Computed values

AM05 gives PtNi$_{3}$ (#166) a density of states within about 0.4 eV of the Fermi level of 1.562 states/eV per atom, a spin polarisation near the Fermi level of -51.35 % and a largest spin moment on one atom of 0.661 μB.

PBEsol predicts that Sc$_{2}$GeTe (#194) has a density of states within about 0.2 eV of the Fermi level of 0.231 states/eV per atom, a shear modulus (Hill average) of 43.60 GPa, a Young's modulus (Hill average) of 109.7 GPa, an elastic constant C11 of 116.1 GPa, an elastic constant C12 of 49.38 GPa and an elastic constant C13 of 55.78 GPa.

HSE06 predicts that In$_{2}$Al$_{3}$N$_{5}$ (#160) (at 15 GPa) has a computed band gap of 2.3 eV.

r2SCAN predicts that Ag$_{2}$CuSn (#123) (same cell size and shape as Pd$_{2}$CuSn) has a phonon-limited resistivity at 300 K of 5 μΩ cm.

HSE06 gives Ag$_{2}$Pb$_{2}$Se$_{3}$ (#12) a computed smallest direct gap of 1.207 eV.

PBEsol gives TaTiZnGa (#119) an elastic Debye temperature of 357.3 K.

PBEsol gives ScMnAsO (#129) (-0.5% (001) biaxial strain) a net magnetic moment of 0.4 μB/atom.

r2SCAN+rVV10+SOC gives RbLaIn2Cl6 (R3) (-0.8% biaxial strain in the (10-10) plane) a volume of 33 Å³/atom.

DD-RSH-CAM gives MgGeAsP (#24) a computed smallest direct gap of 1.987 eV.

PBEsol predicts that SrWO4 (P2/c) has a density of 6.750 g/cm³, a mean distance to the nearest neighbour of 1.942 Å, a lattice constant a of 5.387 Å, a lattice constant b of 5.774 Å, a lattice constant c of 5.329 Å and a β of the conventional cell of 95.26 °. Experiment gives SrWO4 (scheelite, I41/a) a density of 6.35 g/cm³ (calculated from X-ray cell).

r2SCAN gives Ba2Mg2O2SeTe (P3m1) a computed smallest direct gap of 2.708 eV.

HSE06 gives La$_{2}$Zn$_{2}$PSbO$_{2}$ (#99) (uniaxially strained by +3% along [100]) a computed band gap of 0.6 eV.

rSCAN gives HfTaNbAu (F-43m) a formation energy of -0.1 eV/atom.

DSH gives MgZn$_{3}$Se$_{4}$ (#6) a computed band gap of 3.3 eV.

PBEsol gives ScGaN$_{2}$ (#59) a lowest optical phonon at the zone centre (negative if imaginary) of 55.46 cm⁻¹.

MS-PBEl gives Mg2AlBiO6 (R3) (remark: doubtful) a hole mass (harmonic mean over directions) of 1.913 m_e.

HSE06 gives Sn$_{4}$SiGe$_{3}$ (#156) a lowest optical phonon at the zone centre (negative if imaginary) of 40.30 cm⁻¹.

HSE06+D3(BJ) predicts that Sb2S3 (P-1) has a computed band gap of 2.4 eV. In the lab, Sb2S3 (orthorhombic, Pnma) shows a band gap of 1.7 eV (300 K).

PBEsol+SOC gives Ti3NbCu2 (P4/mmm) (on the lattice of Ti3NbPd2) a density of states within about 0.2 eV of the Fermi level of 1.363 states/eV per atom, a largest spin moment on one atom of 0.550 μB and a largest orbital moment on one atom, in size of 0.003 μB.

r2SCAN+D3(BJ) gives Pb$_{2}$Ca$_{2}$IBr$_{7}$ (#8) a density of 4.621 g/cm³, a mean distance to the nearest neighbour of 2.944 Å, a lattice constant a of 12.89 Å, a lattice constant b of 8.673 Å, a lattice constant c of 9.946 Å and a β of the conventional cell of 130.3 °.

HISS gives AlNi$_{2}$ (#139) a volume of 11 Å³/atom.

PBEsol gives La$_{2}$GaTe (#63) a volume of 30 Å³/atom.

r2SCANh gives Fr$_{4}$AuBr$_{3}$ (#65) a computed smallest direct gap of 4.059 eV.

PBEsol gives TaW2Mo (Immm) (at 16 GPa) a lowest optical phonon at the zone centre (negative if imaginary) of 161.3 cm⁻¹.